First-principles data

HISS run on interstitial C near the interface of SiO2 on the polar faces of 4H-SiC (model 3), 4.9 Å into the amorphous SiO2 from interface 1, the Si face, (0001), of 4H-SiC against SiO2, bonded to 1 O + 1 Si at charge +2, bonded to 1 O + 2 Si at charge -1 (remark: one site in one model; includes a wider rearrangement of the stack; the same calculation in HSE06 missed its lab check) finished: thermodynamic transition level ε(0/-1) relative to the 4H-SiC valence band maximum = 2.92 eV